[DFT-r2SCAN] NbMo2 (space group Fmmm): unscreened Drude ħω_p = 7.87 eV, lowest unscreened intraband plasma energy over electric-field directions = 7.61 eV, lowest bulk plasmon energy = 11.12 eV, Q_LSP (−ε′/ε″) at 633 nm = 0.12, total solar absorptance of an opaque surface = 32 %, T_lum (film thickness 10 nm) = 14 %
[DFT-r2SCAN] Sc6FeCo5 (space group Immm): N(EF) = 0.32 per eV per atom
[DFT-r2SCAN] EuGdV2O8 (space group I-4m2): energy above the ground-state hull = 3 meV/atom, E_coh per atom = 6.30 eV atom⁻¹, ρ_calc = 5.39 g/cm³
[r²SCAN+U] LiNiF4 (space group C2/m): ΔEf = -2.3 eV atom⁻¹